Simulation summary

formula  method  PBEsol (∂P/∂T)_V at 300 K [MPa/K]
calcite-type scandium borate  DFT-PBEsol  2.49